Computed values

IrSi [Pnma], Li substitutional on Si (LiSi), chemical potentials bounded by the elemental phases or spontaneous vacancy formation, competing compounds not considered / DFT (r2SCAN) (remark: not checked against measurements) / solution energy of Li under Ir-rich conditions, relative to bulk Li: 0.45 eV / solution energy of Li under Si-rich conditions, relative to bulk Li: 1.91 eV
ZrB2 [P6/mmm], Os on B's site, rich limits set by the pure elements or spontaneous vacancies, ignoring other compounds / PBEsol on r2SCAN geometries (remark: not checked against measurements; may not be converged with the cell's size) / solution energy of Os under Zr-rich conditions, relative to bulk Os: 5.06 eV / solution energy of Os under B-rich conditions, relative to bulk Os: 6.68 eV